Simulation summary

When Te (P3121) is measured, the vacancy formation energy is 0.8 eV (single crystal, approximate, from quenched-in acceptor concentration attributed to vacancies, quenching). Within r2SCAN+rVV10, the V_Te (q = 0) defect in t-Te (Te-rich) is found to have a formation enthalpy of 1.10 eV. The V_Ca (q = 0) defect in monoclinic MoCaB3 [P21/m] (Ca-rich) was studied in r2SCAN, where its formation enthalpy equals 2.22 eV.